Within r2SCAN+D3(BJ)-ATM, the (010) surface of Cu2CdSiS3Se in Cm (11.6 Å film) is found to have a surface energy of 0.75 J/m2.
Within SevenNet-0 (machine-learned potential), the (100) surface of TiSiO4 in P-421m (10.9 Å film) is found to have a surface energy of 0.63 J/m2.
Within SevenNet-l3i5 (machine-learned potential), the (11-20) surface of CaPtP in P-6m2 (d_slab = 10.0 Å) is found to have a surface energy of 0.88 J/m2.
The (110) surface of Cs2Pt2NiSe4 in Fmmm (d_slab = 8.5 Å) was studied in r2SCAN+rVV10, where its surface energy equals 0.96 J/m2.